Simulation summary

InTe, atomically thin sheet
functional: DFT (r2SCAN)
electron affinity (EA): 3.88 eV

CdMn₃Te₄ (space group P3̄m1, trigonal), under 1.5 GPa pressure
functional: DFT (PBE)
maximum spin magnetic moment on a single atom: 3.952 Bohr magnetons